First-principles data

1. Ta–O bond cleavage in TaO(OH)₂-OTaO(OH)₂ (a cluster model of Ta₂O₅) by H₃PO₄ in aqueous solution, 3 additional explicit waters, etchant concentration 1 mol/L, via initial coordination of the entering group to the metal: LC-ωPBE-D3(BJ)/SMD//B3LYP-D4 (remark: this method missed its lab check; includes the metal's uptake of water; the metal may hold too few waters; forms with a further bridge, which can be much lower, were left out) ΔG(separated reactants → product complex) at 25 °C -77.5 kJ mol⁻¹
2. Al–Sb bond cleavage in Al(OH)₂(H₂O)-SbH₂ (a cluster model of AlSb) by HCl in aqueous solution, route starting with metal binding of the new group, in 1 M pre-associated etchant with 3 extra explicit solvent waters: r2SCAN-D4/SMD//B3LYP-D4 (remark: this method missed its lab check; includes the metal's uptake of water; the metal may hold too few waters) ΔG(separated reactants → product complex) at 25 °C -92.1 kJ mol⁻¹
3. aqueous Si–N bond cleavage in Si(NH₂)₃-NHSi(OH)₃ (Si3N4 cluster model) by H2O with the assistance of H₃PO₄, explicit solvation by 3 further H2O, 1 mol dm⁻³ etchant, by an associative mechanism: ωB97M-V/C-PCM//B3LYP-D4 (remark: this method missed its lab check) ΔG(separated reactants → product complex) at 25 °C -92.6 kJ mol⁻¹
4. Ga–P oxidation by H₂O₂(aq) in GaP modeled as the GaCl₂(H₂O)-PH₂ cluster, 3 extra explicit H2O, [etchant] = 1 M, multistep oxidation pathway: ωB97M-V/SMD//B3LYP-D4 (remark: this method missed its lab check; includes the metal's uptake of water; the metal may hold too few waters) ΔG(separated reactants → product complex) at 25 °C -340.1 kJ mol⁻¹